The chlorine-phosphorus pair (Cl_C–P_C) in 4H-carborundum [P63mc, hexagonal] (4H stacking, defect charge 0, C site with 4×Si at 1.88 to 1.90 Å plus C site with 4×Si at 1.89 Å) was studied in r2SCAN (remark: such values missed their lab check), where its initial-state C 1s core-level shift (CLS) in binding energy vs. pristine bulk, mean over 2 atoms 3.5 Å from the defect centre equals 0.42 eV, its initial-state ΔEB(C 1s) w.r.t. perfect crystal (avg. of 2 atoms at r = 4.1 Å from defect center, lower-valued of 2 site types at this r) equals 0.14 eV, its mean C 1s BE shift vs. defect-free bulk in the initial-state approximation (2 atoms 4.1 Å from the defect centre, higher-valued of 2 groups at this distance) equals 0.39 eV and its initial-state C 1s core-level shift (CLS) in binding energy vs. pristine bulk, mean over 2 atoms 4.5 Å from the defect centre equals 0.36 eV.